Computed values

With r2SCAN+rVV10, we obtain for GeSiB$_{23}$As$_{23}$ (#156) (temperature: 300) a four-phonon (4ph) share of scattering among the phonons responsible for heat transport at 300 K from the Peierls–Boltzmann equation in r2SCAN of 13.5 % and a phonon MFP at 50% of cumulative κ$_L$ at 300 K from the Boltzmann transport equation with r2SCAN of 510.2 nm. With r2SCAN+rVV10, we obtain for Ag$_2$GaVO$_{10}$As$_2$ (#33) (temperature: 300) a four-phonon (4ph) share of scattering among the phonons responsible for heat transport at 300 K from the Peierls–Boltzmann equation in r2SCAN of 12.3 % and a phonon MFP at 50% of cumulative κ$_L$ at 300 K from the Boltzmann transport equation with r2SCAN of 0.9 nm.